Computed values

When the band of the antisymmetric C-H stretch of CH3 bonded to Si (6 modes per cell) at the reacting site after the step Si-H* + SiMe3(NMe2) → Si-SiMe3* + HNMe2 on Si(111):H with one H on every atop site (cell covering 1.2 square nanometres) is calculated with rev-vdW-DF2 (remark: not checked against measurements; the product may have lower forms), the IR intensity per cell from the dynamic dipole normal to the surface is 16 km/mol.

We ran PBEsol on the band of the O-H stretch of weakly hydrogen-bonded OH bonded to Si (one mode per cell) at the reacting site before the step O-H* + Ru(EtCp)(dmpd) → O-Ru(EtCp)* + Hdmpd (dmpd = 2,4-dimethylpentadienyl) on α-cristobalite SiO2(101) with a single-silanol density of 4.9 nm⁻² (cell covering 1.6 square nanometres) (remark: not checked against measurements) and found that its IR intensity per cell from the dynamic dipole normal to the surface is 15 km/mol.

We ran rev-vdW-DF2 on the band of the N-H stretch of hydrogen-bonded NH bonded to two Si (the higher in wavenumber of 2 such; one mode per cell) at the reacting site after the step N-H* + SiH2I2 → N-SiH2I* + HI on β-Si3N4(0001) with 6.0 NH2 and 6.0 NH per nm² (1.5 nm² cell) (remark: not checked against measurements; the product may have lower forms) and found that its IR intensity per cell from the dynamic dipole normal to the surface is 27 km/mol.